Computed values

According to PET-MAD-S 1.6 (machine-learned potential), B(i)^× in tetragonal Sr2Ir3CuGa4 (P-4m2, No. 115) (30 atoms per supercell, pure elements as reference) has a defect formation energy of 0.70 eV.

According to r2SCAN+SOC, Va(Hf)^× in trigonal VHfNbC3 (P3m1, No. 156) (24 atoms per supercell, pure elements as reference) has a defect formation energy of 6.69 eV.

According to rVV10, Pt(S)^× (next to 3 Nb) in monoclinic PtNb2S4Se2 (C2/m, No. 12) (27 atoms per supercell, pure elements as reference) has a defect formation energy of 1.80 eV.

At the optB88-vdW level, O(i)^× in portlandite (CaH2O2) (45 atoms per supercell, pure elements as reference) (remark: doubtful: it includes the strain energy of another functional's geometry) shows a defect formation energy of 0.85 eV.